Calculated properties

compound, space group, method, vacuum work function [eV]
orthorhombic TiGe(110) slab, "Pnma, orthorhombic", PBEsol, 4.08